(101) ZnGa2SiAs4 surface in I-42m, #121, terminated by a half layer of Zn over As, from the bulk band edges / r2SCAN meta-GGA / ionization potential: 5.0 eV
Cu2CdSiTeSe3 in Cm, #8, vacancy on the silicon sublattice (VSi) / HSE06 hybrid DFT / ε(2+/+) − E_v: 0.60 eV / E_c − ε(2+/+): 0.78 eV / ε(−/2−) − E_v: 0.82 eV / E_c − ε(−/2−): 0.55 eV